DFT (LDA) run on Ni2Sb (space group Pnma), compare: mixture finished: LDA-calculated energy gap = 0.00 eV